With r2SCAN+rVV10, we obtain for Cd1 Ge1 O5 Sc2 in P3m1 (same cell size and shape as Sc$_2$ZnGeO$_5$) a strong-absorption onset (α = 10 μm⁻¹) of 2.586 eV, a reflectivity R(λ = 589 nm) of 21.34 %, an index of refraction at 589 nm of 2.717, an imaginary part of the refractive index at 589 nm of 0.000, an index of refraction at 193 nm of 2.122 and an imaginary part of the refractive index at 193 nm of 1.324.
With DFT (PBEsol), we obtain for Ti5Pt4NiGe5 in R3m (at 6 GPa) an average volume per atom of 16.2 Å³/atom.